Simulation summary

We ran r²SCAN on r²SCAN+rVV10 geometries on a freestanding (100) film of cubic-phase CeO2 (fluorite, space group Fm-3m) with a thickness of 6 cation layers (with 1 HF taken up on each face per 29 Å² cell) (remark: not checked against measurements; sensitive to the arrangement of H) and found that its unsigned vacuum potential jump ΔV_vac between opposite faces is 0.00 eV. We ran r²SCAN on r²SCAN+rVV10 geometries on a free-standing (110) film of 10 cation layers cut from rock salt (Fm-3m) ZnO (2×2 cell, with 3 H2O taken up on each face per 51 Å² cell) (remark: not checked against measurements; sensitive to the arrangement of H) and found that its unsigned vacuum potential jump ΔV_vac between opposite faces is 0.00 eV.